According to HSE06 on r2SCAN geometries, an O atom (of a hydroxyl; neighbours In at 2.30 Å (which has 6 O), In at 2.33 Å (5 O), In at 2.33 Å (5 O); H at 0.971 Å; 0.97 Å from the defect) at interstitial H (charge -1; as a hydroxyl; nearest metals Zn at 2.5 Å, In at 2.7 Å, In at 2.7 Å, In at 2.9 Å and Ga at 3.1 Å) in amorphous InGaZnO_x (In/Ga/Zn molar ratio 4/2/3) (remark: such values missed their lab check; a learned potential made the glass; it may ionize in a larger cell; metals trap two of the electrons, and in HSE06 such forms are almost never as stable as charge +1) has an oxygen-17 quadrupolar coupling C_Q of -6.51 MHz and a η$_Q$ of 0.46.

According to RPBE//rev-vdW-DF2, IrH(PF$_3$)$_4$* → IrH(PF$_3$)$_3$* + PF$_3$* over the Si-terminated (011) facet of IrSi (b < a < c) (remark: this method puts whole depositions too far uphill) has a reaction energy with each species adsorbed separately of -1.73 eV.

At the HSE06 on r2SCAN geometries level, the APB on (110) in aluminium antimonide [F$\bar{4}$3m] (after sliding sideways from the ideal structure, repeated every 30 Å) (remark: not checked against measurements) shows a computed band gap reduction of 0.354 eV, a ΔE$_v$ relative to the perfect crystal of 0.281 eV, a conduction band offset relative to the perfect crystal (positive upward) of -0.073 eV and a computed band gap of the perfect crystal of 1.768 eV.

According to harmonic transition-state theory on rev-vdW-DF2, the reaction Ir(chd)* → Ir(cyclo[CH2CHCHCHCHCH])* + H* on Ir(111) (chd: 1,3-cyclohexadiene) (remark: this method missed its lab check on barriers) has a log₁₀ of the forward rate constant k$_f$ (s⁻¹) at 200 °C of 8.1, a log₁₀ of the forward rate constant k$_f$ (s⁻¹) at 300 °C of 8.8, a log₁₀ of the forward rate constant k$_f$ (s⁻¹) at 400 °C of 9.4 and a common logarithm of the rate constant of the back reaction in s⁻¹ per site, at 300 °C and unit coverages of 7.1.

At the RPA@PBEsol//r2SCAN+rVV10 level, NH$_3$ on an otherwise clean Cu(100) surface (coverage 0.99 per nm², intact) (remark: this method missed its lab check) shows an E$_{slab}$+ads − E$_{slab}$ − E$_{ads}$,free of -0.64 eV.

According to HSE06 on r2SCAN geometries, an O atom (bonded to 4 Zn; 3.20 Å from the defect) at interstitial H (charge +1; as a hydroxyl; nearest metals Zn at 2.4 Å, Zn at 2.5 Å, Zn at 2.6 Å, Zn at 2.6 Å and Zn at 2.7 Å) in amorphous indium zinc oxide with an atomic In:Zn ratio of 1:5 (remark: such values missed their lab check; a learned potential made the glass; includes a lasting rearrangement of the glass; the sign means little, as η is near 1) has an oxygen-17 quadrupolar coupling C_Q of -2.08 MHz.

According to B2GP-PLYP-D3(BJ)//ωB97X-D3(BJ), gaseous IrO(OH)2 (name: dihydroxooxoiridium) (remark: not checked against measurements) has a vertical ionization potential of 9.18 eV, an adiabatic ionization energy (AIE) of 9.05 eV and an electron affinity at the fixed neutral geometry of 1.30 eV.

According to RPBE on r2SCAN+rVV10 geometries, one Cs atom on free-standing pristine monolayer 1T-HfS2 (remark: the same calculation in r2SCAN+rVV10 missed its lab check) has a binding energy at the most stable site, relative to the free atom (positive = bound) of 2.47 eV.

At the DFT (r2SCAN) level, P42/nmc-phase ZrO$_2$ with 12.5% Si on the cation sublattice, dopants filling neighbouring cation planes one by one, the planes normal to the c axis of the polar phase (stress-free, Zr28Si4O64 cell) (remark: not checked against measurements) shows a shortest pseudocubic lattice parameter of 5.024 Å, an intermediate pseudocubic lattice parameter of 5.048 Å and a length of the longest pseudocubic cell edge of 5.254 Å.

At the r2SCAN+rVV10//rev-vdW-DF2 level, the reaction SiCl4* → SiCl3* + Cl* on Si-terminated MnP-type RhSi(011) (axes b < a < c) (remark: the same calculation in rev-vdW-DF2 missed its lab check) shows an activation energy (E$_a$) relative to the adsorbed reactant state of 1.02 eV and a transition-state level on the energy profile, with the gas-phase reactant as zero of 0.51 eV.

At the transition-state theory on RPBE//r2SCAN+rVV10 level, the etch step *NbOF2 + *F → NbOF3(g) (the Nb is an adatom, and takes F from the terrace) on Nb(110) with 3.3 F per nm² on its terrace (1.23 nm² cell) (remark: not checked against measurements; its electronic state is in doubt; the products lie above the transition state) shows a log10(k [s⁻¹]) of the activated step at 25 °C of 4.1, a log10(k [s⁻¹]) of the activated step at 250 °C of 7.8 and a log10(k [s⁻¹]) of the activated step at 600 °C of 9.7.

According to HSE06 ΔSCF on r2SCAN geometries, an In atom (with a share of the trapped electrons; neighbours O at 2.12, 2.12, 2.20 and 2.30 Å; nearest metal In at 2.84 Å; 4.92 Å from the defect) at interstitial H (charge -1; as a hydroxyl; nearest metals In at 2.6 Å, In at 2.7 Å, In at 2.8 Å, In at 2.9 Å and In at 3.1 Å) in amorphous indium gallium oxide with an atomic In:Ga ratio of 3:1 (remark: not checked against measurements; a learned potential made the glass; it may ionize in a larger cell; metals trap two of the electrons, and in HSE06 such forms are almost never as stable as charge +1; without the cell's charged background, about 0.2 eV higher per unit of positive charge) has an In 3d core-level binding energy shift relative to the In average in the defect-free film of -0.33 eV.